DFT results

Task: estimate the optPBE-vdW result for Hg2Zn8S2Te5Se3 in C2.
Answer: formation energy -0.50 eV per atom

Task: estimate the PET-MAD-S 1.6 (machine-learned potential) result for a sheet of MoVTe4 in Cm (1 layer) (remark: doubtful: it includes the strain energy of another functional's geometry).
Answer: formation energy -0.30 eV per atom

Q: What does optB88-vdW give for KRhSe2 in R3m (remark: doubtful: it includes the strain energy of another functional's geometry)?
A: The formation energy is -0.79 eV per atom.

Q: What does HSE give for Ti4CuGa5 in P4/m (remark: doubtful: it includes the strain energy of another functional's geometry)?
A: The formation energy is -0.46 eV per atom.

Q: What does r2SCAN+SOC give for β-diniobium carbide (remark: doubtful: it includes the strain energy of another functional's geometry)?
A: The formation energy is -0.61 eV per atom.
In experiments on Nb2C (Co2N type), the formation enthalpy is -0.643 eV/atom (298 K).

Q: What does SevenNet-l3i5 (machine-learned potential) give for MgIn2Ga in I-4m2?
A: The formation energy is -0.02 eV per atom.

Task: estimate the DFT-LDA result for MgCd3SeTe3 in P3m1 (remark: doubtful: it includes the strain energy of another functional's geometry).
Answer: formation energy -0.45 eV per atom

Task: estimate the HSE result for W3P2N in R32 (remark: doubtful: it includes the strain energy of another functional's geometry).
Answer: formation energy -0.05 eV per atom

Q: What does DFT-LDA give for β-magnesium molybdate (remark: doubtful: it includes the strain energy of another functional's geometry)?
A: The formation energy is -2.63 eV per atom.
Experimentally, MgMoO4 (C2/m) has a formation enthalpy of -2.4185 eV/atom (298 K).

Q: What does SevenNet-l3i5 (machine-learned potential) give for Sr6NiPt in P312?
A: The formation energy is -0.27 eV per atom.

Task: estimate the r²SCAN result for Zn2Cr3O8 in C2/m.
Answer: formation energy -1.96 eV per atom

Q: What does PBEsol+D3(BJ) give for K3H2F in Immm (remark: doubtful: it includes the strain energy of another functional's geometry)?
A: The formation energy is -1.12 eV per atom.